Within r2SCAN+U, PaNpVO6 (P-31c) is found to have an energy above the convex hull of 115 meV per atom and a volumetric mass density of 8.25 g/cm^3.